Computed values

- B2 CoFe (Pm-3m), -3.6% biaxial (001) strain at constant perpendicular cell length: MEAM (force field) lowest optical phonon at the zone centre (negative if imaginary) 323.9 cm⁻¹
- Ni6GaSi (P4/mmm), +1% uniaxial strain along [110]: SevenNet-l3i5 (machine-learned potential) energy relative to the unstrained cell 0.669 meV/atom, uniaxial stress, positive in tension 1.908 GPa